Calculations on the gas-phase dissociative electron attachment e⁻ + PH2(NEt2) → PH2 + NEt2⁻ with CCSD(T)//ωB97X-D3(BJ) (remark: not checked against measurements) yield a thermochemical onset at 0 K of 2.02 eV.